Computed values

According to r²SCAN+rVV10, CdGa2Cl4 in Pbam has a mean Bader charge on cadmium atoms of 1.22 e, a mean Bader charge on gallium atoms of 0.74 e and a mean Bader charge on chlorine atoms of -0.67 e.